Computed values

crystal; method; remark; high-frequency relative permittivity (ε∞); static dielectric constant ε0
non-crystalline As25Ge30Se45; r²SCAN+rVV10; a learned potential made the glass; 9.49; 14.9
amorphous Si66H34 at 2.218 g/cm³; r²SCAN+rVV10; a learned potential made the glass; 13.4; 15.8
non-crystalline Al0.55Si0.45OxNy (N/(N+O) = 0.29); r²SCAN+rVV10; a learned potential made the glass; 3.04; 7.28
amorphous Sn75Ga16In9 oxide; r²SCAN+rVV10; a learned potential made the glass; 4.13; 13.6